r2SCAN+rVV10 predicts that acetic acid adsorbed on Cu(100), with half a layer of Cl in fourfold hollows (c(2×2)) (coverage 0.99 per nm², intact) (remark: not checked against measurements) has a binding energy to the surface (negative if bound) of -0.31 eV.

PBEsol on rescaled r2SCAN geometries predicts that the Ar–vacancy complex in Al (Fm3̄m, #225) (1 bar Ar, equilibrium vacancies, compound phases excluded) (remark: not checked against measurements) has a base-10 logarithm of the solid solubility of argon at 100 °C in atoms per matrix atom of -69.5, a base-10 logarithm of the solid solubility of argon at 400 °C in atoms per matrix atom of -41.4 and a base-10 logarithm of the solid solubility of argon at 800 °C in atoms per matrix atom of -28.3.

r²SCAN predicts that a C_{O}-Y_{Hf} pair in ferroelectric orthorhombic HfO₂ (charge +1, at a 3-fold site of O, C1 symmetry, atom: the defect's C, with 2 O and 2 Hf as neighbours) has a maximum eigenvalue of the atom's 3×3 on-site Hessian block (all other atoms frozen) of 34.4 eV/Å², an on-site force constant along the intermediate principal axis (all other atoms fixed) of 14.5 eV/Å² and a smallest eigenvalue of the on-site force-constant matrix with all other atoms held fixed of 11.6 eV/Å².

rev-vdW-DF2 gives BH₃(ads) → BH₂(ads) + H(ads) on Ir(211) at a F precoverage of 14.6 nm⁻² (A = 1.09 nm²) (remark: this method missed its lab check on clean surfaces' barriers; the layer rearranges into a higher form than its reference, and a lower one may exist; the layer has a lower arrangement that the search missed; the barrier may be far too high, as the path may not begin at the reactant's lowest pose; the saddle has no imaginary mode on a rigid slab; the saddle is mainly another motion than the bond's breaking) an activation barrier relative to the adsorbed reactant of 0.27 eV.

r2SCAN-D4/SMD//B3LYP-D4 gives the splitting of In(OH)F(H₂O)-OIn(OH)₂(H₂O) (In₂O₃ model cluster) at the In–O bond by H₂O₂ (its O–O bond remaining unbroken) under aqueous conditions (3 additional explicit water molecules, 1 M etchant, pathway in which the metal first binds the incoming group) (remark: this method missed its lab check; the metal has fewer neighbors than in many solids, so may react far more easily than its film; the metal may hold too few waters; ωB97M-V's barriers on metals are below measured ones; forms with a further bridge, which can be much lower, were left out) a free energy of activation ΔG_act (25 °C, max. rise from reactants or any prior minimum, even off-path) of 43.5 kJ mol⁻¹ and a base-10 logarithm of the per-bond Eyring rate in s⁻¹ at 25 °C and an etchant concentration of 1 mol L⁻¹ of 5.2.

TASK on r2SCAN+rVV10 geometries gives 2H-WS₂ (P63/mmc) with a substitutional Sb_S density of 7.7×10²⁰ cm⁻³ (2.08% of the S sublattice) (neutral dopants periodically arranged in the layered bulk, cell fixed to the undoped r2SCAN+rVV10 one, spin-orbit interaction omitted) (remark: not checked against measurements) an E_VBM − EF (pristine host, rigid bands, equal hole concentration) of 0.441 eV and a N(EF) of the undoped host with rigid bands at the same hole concentration of 3e+21 per eV per cm³.

HSE06 gives an As_{Si}-Hf_{Si} pair in low quartz (SiO₂) (charge 0, spin 1/2, about C1 symmetry, nucleus: O with 1 Si at 1.62 Å and 1 As at 1.79 Å, 1.79 Å from the atom with the most spin) (remark: this charge is never the stable one) a p-projected spin magnetization within the atom's PAW sphere of 0.153 electrons.

ωB97X-D3(BJ) gives the gas-phase ligand exchange Cu(P(CH3)3)(acac) + Zn(C2H5)2 → Cu(P(CH3)3)(C2H5) + Zn(C2H5)(acac) (acac: acetylacetonate) a length of the reacting Cu–O bond in the first reactant of 1.99 Å, a Mayer bond order in reactant 1 of the Cu–O bond involved in the reaction of 0.83, a Hirshfeld stockholder charge of the first reactant's copper atom of 0.29 e, a length of the reacting Zn–C bond in the second reactant of 1.96 Å, a Mayer bond order of the reacting Zn-C bond in the second reactant of 0.97 and a q(Zn) (Hirshfeld, second reactant) of 0.48 e.

PBE0-D3(BJ)/SMD//B3LYP-D4 with no outer waters gives the aqueous conversion of [Ti(C2H8O7P2)(OH)2(H2O)2]²⁺ (octahedral, singlet, ligand bound by 2 phosphoryl O, protonated at alcohol O and phosphoryl O ×4) to [Ti(C2H8O7P2)(OH)2(H2O)3]²⁺ (octahedral, singlet, ligand bound by 1 phosphoryl O, protonated at alcohol O and phosphoryl O ×4) (balanced by liquid water; ligand, in any protonation state: 1-hydroxyethane-1,1-diphosphonate) (remark: not checked against measurements) a standard Gibbs energy change (ΔG°, 25 °C) of 10.6 kJ mol⁻¹.

r2SCAN+rVV10 with HSE06 band edges gives interstitial Ar in rhombohedral Sb2Te3 (R-3m) (in the growth that favours it most, with chemical potentials relative to the elements of 0 eV for Ar) (remark: an unsure finite-size correction; a lower state may be missing; not converged with the cell's size; the defect may not keep this charge in a larger cell; not checked against measurements) an energy of formation for net charge +1 with the electron chemical potential at the VBM of 3.05 eV.

HSE06-D3(BJ)//r2SCAN+rVV10 gives the etch step (*Si)(*SiF)SiF2 + F2(g) → (*Si)SiF3 + *SiF2 (F2 breaking the Si-Si chain bond; once the site has reacted with 1 F2) on F-terminated Si(110) (one F per surface Si atom) (in-plane cell area of 1.25 nm²) (remark: a ligand bridges two atoms, which the equation doesn't show; its k-points omit Γ, so the gap may be too wide; the molecule's second half may instead land elsewhere or escape) a calculated thin-slab band gap including surface states with the products adsorbed of 2.44 eV.

r2SCAN on r2SCAN+rVV10 geometries gives HfS₂(P-3m1):Br_S 1.04%, 3.1×10²⁰ cm⁻³ (neutral dopants periodically arranged in the layered bulk, cell fixed to the undoped r2SCAN+rVV10 one, spin-orbit interaction omitted) (remark: the same calculation in HSE06 missed its lab check) an electron optical mass (pristine host, rigid-band model, same carrier concentration) of 0.668 m_e and a rigid-band unscreened plasma energy of the pristine host at equal electron density of 0.800 eV.